First-principles data

Task: estimate the r2SCAN meta-GGA result for Sc2ZrNbO (space group P4/mmm).
Answer: DOS(EF) 0.63 per eV per atom

Q: What does r2SCAN meta-GGA give for Ca2Cu5Au12 (space group R-3m)?
A: The DOS(EF) is 0.30 per eV per atom.